Calculated properties

1. clean Ta(110), surface Ta atom (bonded to H and 10 Ta; level with the adsorbate-free surface's top heavy atom; one of 2 alike) beside reacted HF (split into F (on Ta) and H (on Ta)), coverage 0.81 per nm²: r2SCAN ΔSCF on r2SCAN+rVV10 geometries (remark: its lab check passed, but had no case like this; other products may be lower) Ta 4f7/2 core-level binding energy (CLBE, Fermi-level reference, aligned to one measured peak) 21.92 eV, ΔE_B(Ta 4f7/2) relative to the substrate line 0.35 eV, Ta 4f7/2 CLS in the initial-state approximation, relative to the substrate peak 0.43 eV, final-state relaxation term in BE(Ta 4f7/2) − BE(substrate Ta 4f7/2) -0.08 eV